First-principles data

1. Hf3Zr3MnTe2 (space group P-62m): r2SCAN principal EFG component Vzz at the Hf site -21.4 ×10²¹ V/m², EFG asymmetry (Hf) 0.79, absolute value of the nuclear quadrupole coupling constant of hafnium 1741 MHz, highest Hf NQR frequency 348 MHz, principal EFG component Vzz at the Zr site -2.88 ×10²¹ V/m², EFG asymmetry (Zr) 0.19
2. Hf₂TiIn₃ (space group Cmmm, No. 65): r2SCAN principal EFG component Vzz at the Hf site 13.2 ×10²¹ V/m², EFG asymmetry (Hf) 0.10, absolute value of the nuclear quadrupole coupling constant of hafnium 1076 MHz, highest Hf NQR frequency 230 MHz, principal EFG component Vzz at the Ti site 2.40 ×10²¹ V/m², EFG asymmetry (Ti) 0.22
3. VMoB₃ (space group Cmcm, No. 63): r2SCAN principal EFG component Vzz at the V site 1.73 ×10²¹ V/m², EFG asymmetry (V) 0.46, absolute value of the nuclear quadrupole coupling constant of vanadium 2.18 MHz, highest V NQR frequency 0.457 MHz, principal EFG component Vzz at the Mo site -3.26 ×10²¹ V/m², EFG asymmetry (Mo) 0.22
4. ordered Cs₀.₅Rb₁.₅HgPb (space group Pm, No. 6): r2SCAN principal EFG component Vzz at the Cs site -3.32 ×10²¹ V/m², EFG asymmetry (Cs) 0.15, absolute value of the nuclear quadrupole coupling constant of cesium 0.276 MHz, highest Cs NQR frequency 0.059 MHz